Compound & System & Method & Remark & Smallest-magnitude principal value of the ¹⁷⁷Hf hyperfine tensor [MHz] & ¹⁷⁷Hf A-tensor eigenvalue of intermediate magnitude [MHz] & ¹⁷⁷Hf HFC principal value A$_{ii}$ (greatest in magnitude) [MHz] \\
\hline
m-HfO$_2$ & complex formed by a Sn substitutional on Hf and a S substitutional on O (Sn$_{\mathrm{Hf}}$–S$_{\mathrm{O}}$), charge +1, spin 1/2, on the O site with 3 Hf at a mean 2.08 Å, about C1 symmetry, nucleus: Hf with 7 O at 2.05 to 2.31 Å and 1 S at 2.88 Å, 2.88 Å from the atom with the most spin & HSE06 & this charge is never the stable one; the isotropic part lacks core polarization & -11.2 & -12.2 & -12.6 \\